Computed values

bare Cu(111), (cyclopentadienyl)tris(dimethylamido)hafnium adsorbed on a full inhibitor layer of 1-hexyne (bound by BuCCH → C6H9* + ½ H2; 6.1 per nm²), 1.48 nm² cell, gas at 10 Pa / transition-state theory on r²SCAN+rVV10 (remark: not checked against measurements; with estimated vibrations) / log10 θ_mol,eq (fractional, non-reactive) at 250 °C: -11.5